| Crystal | Symmetry | Case | Functional | Remark | Formation enthalpy [eV] |
|---|---|---|---|---|---|
| Ca3Pd7Ag2 | C2/m, no. 12 | neutral interstitial Ag (Ag_i), 36 atoms per supercell, pure elements as reference | PBEsol | doubtful: it relaxed to a cell whose proportions differ from the given one's by over 8% | 0.94 |
| Hf5AlSn2 | C2/c, no. 15 | neutral Hf-site vacancy (V_Hf) (15-fold site), 32 atoms per supercell, pure elements as reference | r2SCAN | - | 2.66 |
| Th3Pt4 | R-3, no. 148 | neutral Pt-site vacancy (V_Pt) (site 3 of 3), supercell size: 28 atoms, chemical potential limit: Th-rich | LDA | doubtful: it includes the strain energy of another functional's geometry | 0.61 |
| HfTi4Se5Te5 | P3m1, no. 156 | neutral Ti-site vacancy (V_Ti) (site 2 of 4), 45 atoms per supercell, pure elements as reference | PET-OMat-S (machine-learned potential) | doubtful: it includes the strain energy of another functional's geometry | 5.57 |